At the r²SCAN+D3(BJ) level, BaSrPt [P3m1] shows a V/N of 41.3 Å^3/atom.
At the r2SCAN level, Ta2MoCo [P4/mmm] shows a V/N of 15.4 Å^3/atom.
According to r²SCAN+rVV10, Mo2V3Co [R-3m] has a V/N of 13.4 Å^3/atom.
At the r²SCAN+rVV10 level, PbZnO2 [P4mm] shows a V/N of 17.2 Å^3/atom.
At the PBEsol level, NiCuTe [P4/nmm] shows a V/N of 15.5 Å^3/atom.
According to PBEsol, Ta3NbAs2P2 [Cm] has a V/N of 16.3 Å^3/atom.
At the PBEsol level, In2AsSb [I-42d] shows a V/N of 31.3 Å^3/atom.
According to SevenNet-0 (machine-learned potential), La6Sn3N2 [I4/mmm] has a V/N of 30.4 Å^3/atom.